* Pb3Ru on a-HfSiO4: r2SCAN meta-GGA (remark: a learned potential made the glass) electrode work function (WF) after interface cleavage 3.93 eV, rigid work of separation 0.168 J m⁻²
* Al3Mg on a-Al2O3: r2SCAN meta-GGA (remark: a learned potential made the glass) electrode work function (WF) after interface cleavage 3.73 eV, rigid work of separation 1.65 J m⁻²
* TaZr on amorphous HfSiO4: r2SCAN meta-GGA (remark: a learned potential made the glass) electrode work function (WF) after interface cleavage 3.29 eV, rigid work of separation 2.28 J m⁻²
* CuIr on a-Al2O3: r2SCAN meta-GGA (remark: a learned potential made the glass) electrode work function (WF) after interface cleavage 4.39 eV, rigid work of separation 1.47 J m⁻²